DFT results

With r2SCAN, we obtain for an O atom (neighbours Ga at 1.84 Å (which has 4 O), Ga at 1.90 Å (4 O), In at 2.11 Å (4 O); 2.3 Å from the defect) at an O vacancy (charge +2; the missing O was bonded to 1 In and 2 Ga; nearest metals In at 2.5 Å, Ga at 2.6 Å, Ga at 2.8 Å, Zn at 3.3 Å and Zn at 3.3 Å) in low-density a-InGaZnO₄ (ρ = 4.75 g/cm³) (remark: not checked against measurements; a learned potential made the glass; without the cell's charged background, about 0.2 eV higher per unit of positive charge; with the core hole its sign may differ) an initial-state contribution to the O 1s binding energy shift from the average over O atoms in the defect-free film of 0.70 eV and an initial-state chemical shift of the O 1s XPS binding energy from the same atom's defect-free value of 0.70 eV.